Within r2SCAN+SOC + Boltzmann transport, ZrSi2 (space group Cmcm) (remark: the same calculation in r2SCAN missed its lab check) is found to have a phonon-limited resistivity at 673 K (along a) of 37.6 μΩ cm, a phonon-limited resistivity at 673 K (along b) of 89.7 μΩ cm, a phonon-limited resistivity at 673 K (along c) of 31.0 μΩ cm and a phonon-limited resistivity at 673 K (averaged over directions) of 42.9 μΩ cm.
Within RPBE//rev-vdW-DF2, (CH3)2NNH2(ad) on a Ru(0001) slab preloaded with 1.9 C5H4Et groups per nm² (in-plane cell area 1.59 nm²) (remark: the same calculation in rev-vdW-DF2 missed its lab check on clean surfaces) is found to have an adsorption energy (negative if bound) of 0.32 eV.
the Mo2N(001) slab (β phase, Mo/N termination) with Mo(HCl)(NH2)Cl3 adsorbed was studied in rev-vdW-DF2, where its N-H bond length within the adsorbate equals 1.03 Å.
Within scalar-relativistic Hartree-Fock, an isolated Si⁰–V⁰ atom pair (ΔE = E_pair − ΣE_atom, lowest electronic state identified) (remark: not checked against measurements) is found to have an interaction energy (0.15 Å apart) of 11091.4 eV, an interaction energy (0.2 Å apart) of 6344.5 eV, an interaction energy (0.25 Å apart) of 4030.9 eV, an interaction energy (0.3 Å apart) of 2746.3 eV, an interaction energy (0.35 Å apart) of 1868.8 eV and an interaction energy (0.4 Å apart) of 1306.9 eV.
Within harmonic transition-state theory on RPBE//rev-vdW-DF2, TaHCl4(ads) → TaCl4(ads) + H(ads) on Al-terminated Al3Ta(110) (remark: the program warned about an electronic state) is found to have a log10 of the backward rate constant in s⁻¹ (300 °C, per site at unit coverages) of 8.4.
The reaction Ge2H6(g) → GeH3* + GeH3* (dissociative adsorption; the two halves go to facing atoms of two dimer rows) at whichever two nearby dimer atoms give the lowest path (bare Ge and bare Ge) on clean Ge-terminated Si(001)-(2×1) (A = 2.36 nm² per surface cell) was studied in r2SCAN+rVV10 (remark: not checked against measurements), where its adsorption energy before reaction (negative if bound) equals -0.63 eV, its reaction energy (from the separated reactants to the product) equals -1.50 eV and its reaction energy (from the separated reactants to the product, at the best site found) equals -2.01 eV.
Within PBE0-D3(BJ)//ωB97X-D3(BJ), the dissociative attachment process e + ReO2F → O + ReOF⁻ in the gas phase (remark: not checked against measurements) is found to have a thermochemical threshold energy at 0 K of 4.63 eV.
Within PBEsol + non-self-consistent spin-orbit coupling on rescaled r2SCAN geometries, a free-standing 0.99 nm thick (001) film of Ru2Si (space group Pnma) (16 atomic layers, both faces Si-terminated and cut 0.24 Å above the next Ru layer) is found to have a density of states at the Fermi level of 0.797 states/(eV atom).
the gas-phase dissociative electron attachment e⁻ + AlH3(py) → AlH2(py)⁻ + H (py: pyridine) was studied in ωB97M-V//ωB97X-D3(BJ) (remark: not checked against measurements; a ground state's spin is unsure; spin-contaminated), where its thermochemical threshold energy at 0 K equals 2.89 eV.
Ruddlesden-Popper Sr5Ti4O13 ((001) film at +3% biaxial strain, space group Cmc21, the ideal Ruddlesden-Popper cell's axes a ≤ b, single domain at 0 K and fixed strain) was studied in r2SCAN+rVV10 with PBEsol's Born charges and ε∞ (remark: this method missed its lab check; the cell is polar, so this may be a frozen ferroelectric's response), where its mean static permittivity equals 44.1, its static permittivity normal to the film equals 29.9, its static permittivity along a equals 51.3, its static permittivity along b equals 51.3 and its static permittivity along c equals 29.9.
A surface O atom (bonded to 4 Cu; 2.5 Å below the surface's top heavy atom; one of 4 alike) of clean Cu2O(111) surface was studied in PBEsol ΔSCF on r2SCAN+rVV10 geometries (remark: its lab check passed, but had no case like this; another termination may be more stable; the surface is metastable, as it has a lower form), where its core-level O 1s binding energy (from the vacuum level, calibrated to one measured line) equals 535.87 eV and its core-level O 1s binding-energy shift (relative to the substrate's own line) equals -0.14 eV.
the net ALD reaction MoF5(g) + 5/4 N2H4(g) → Mo(s) + 5 HF(g) + 5/4 N2(g) was studied in optB88-vdW//rev-vdW-DF2 (remark: this method missed its lab check, putting depositions too far uphill), where its electronic reaction energy equals 0.61 eV, its reaction free energy with each gas at 1 bar (200 °C) equals -2.11 eV, its reaction free energy with each gas at 1 bar (300 °C) equals -2.62 eV and its reaction free energy with each gas at 1 bar (400 °C) equals -3.13 eV.
Within r2SCAN-D4//PBE0-D3(BJ), the gas-phase reaction TiCp2HCl → TiCp2 + HCl (remark: not checked against measurements) is found to have a reaction enthalpy at 298 K of 216.6 kJ/mol.
Within CCSD(T)//ωB97X-D3(BJ), the formation of the InBr2⁺/H⁻ ion pair in electron collisions with free InHBr2 molecules (remark: not checked against measurements) is found to have a thermochemical threshold energy at 0 K of 9.89 eV.
Hf2Ni2Sn (space group P4/mbm) (r2SCAN structure) was studied in HSE06 hybrid DFT, where its mean Fermi velocity equals 6.56 ×10⁵ m/s.
Within r2SCAN + T-matrix and Boltzmann transport, In-site Al (Al_In) in zinc-blende InP (electrically neutral, 1x10^20 defects/cc) (remark: this method missed its lab check) is found to have a reduction of the lattice thermal conductivity at 300 K of 48 % and an added thermal resistivity at 300 K of 14 m K/kW.
the aqueous conversion of [Ce(C2H6O7P2)(H2O)7]²⁺ (tricapped trigonal prismatic, singlet, ligand bound by 2 phosphoryl O, protonated at alcohol O and phosphoryl O ×2) to [Ce(C2H7O7P2)(OH)(H2O)5]²⁺ (square antiprismatic, singlet, ligand bound by 2 phosphoryl O, protonated at alcohol O and phosphoryl O ×3) (balanced by liquid water; ligand, in any protonation state: 1-hydroxyethane-1,1-diphosphonate) was studied in PBE0-D3(BJ)/SMD//B3LYP-D4 with no outer waters (remark: not checked against measurements), where its standard Gibbs energy change at 25 °C equals 1.7 kJ/mol.
CH2 adsorbed on OH-terminated amorphous SiO2 (4.1 OH nm⁻²) (associative (non-dissociative) adsorption at 0.69 nm⁻²) was studied in HSE06-D3//r2SCAN+rVV10 (remark: the same calculation in r2SCAN+rVV10 missed its lab check; one small patch, and a learned potential made the glass; the surface is metastable, as it has a lower form; at best metastable, as a reacted form is lower in r2SCAN+rVV10), where its adsorption energy (negative if bound) equals -0.19 eV.
Within r2SCAN+rVV10, C2H4 on Si(111) terminated by one CH3 group per surface Si atom (coverage 0.87 per nm², reacted: C3H7 (with CH3 from the surface, on Si)) (remark: not checked against measurements; other products may be lower) is found to have a reactive adsorption energy from the gas (negative if exothermic) of -0.91 eV.
the gas-phase reaction PMe3 + H2O → PMe2(OH) + CH4 was studied in PBE0-D3(BJ), where its magnitude of the transition state's imaginary frequency equals 704 cm-1, its O-H distance in the transition state (breaking bond) equals 1.055 Å, its P-C distance in the transition state (breaking bond) equals 2.346 Å, its C-H distance in the transition state (forming bond) equals 1.585 Å and its P-O distance in the transition state (forming bond) equals 2.041 Å.
Within CCSD(T)//ωB97X-D3(BJ), the gas-phase dissociative ionization e⁻ + WClBr3 → WBr3 + Cl⁺ + 2 e⁻ (remark: not checked against measurements) is found to have a thermochemical threshold energy at 0 K of 16.70 eV.
Within r2SCAN meta-GGA, a Ga atom (neighbours O at 1.84, 1.87 and 1.89 Å; nearest metal Ga at 3.01 Å; 1.67 Å from the defect) with the most spin in its sphere at an O vacancy (charge +1; the missing O was bonded to 3 Ga; nearest metals Ga at 1.7 Å, Ga at 2.1 Å, Ga at 2.4 Å, Ga at 3.2 Å and Ga at 3.4 Å) in Ga2O3 with an amorphous structure (remark: not checked against measurements; a learned potential made the glass; this method's Ga and In couplings were 30 to 70% too small in two measured radicals; the isotropic part lacks core polarization; this form is never the stable one in HSE06) is found to have an isotropic ⁶⁹Ga hyperfine coupling of 3626 MHz, a principal ⁶⁹Ga hyperfine value (smallest in size) of 3549 MHz, a principal ⁶⁹Ga hyperfine value (middle in size) of 3551 MHz and a principal ⁶⁹Ga hyperfine value (largest in size) of 3777 MHz.
An O atom (bonded to 2 Ga and 1 Zn; 3.59 Å from the defect) at an O vacancy (charge 0; the missing O was bonded to 1 In, 2 Ga and 1 Zn; nearest metals Zn at 1.7 Å, Ga at 1.8 Å, Ga at 1.9 Å, In at 2.5 Å and Zn at 3.7 Å) in amorphous InGaZnO4 of low density (5.24 g/cm³) was studied in LAK on r2SCAN geometries (remark: such values missed their lab check; a learned potential made the glass), where its quadrupole coupling C_Q of ¹⁷O equals 3.38 MHz.
Within scalar-relativistic CCSD(T), an isolated Al⁰–Sb⁰ atom pair (ΔE = E_pair − ΣE_atom, lowest electronic state identified) (remark: not checked against measurements; the basis may hold a barely bound electron too tightly) is found to have an interaction energy (0.4 Å apart) of 2353.9 eV.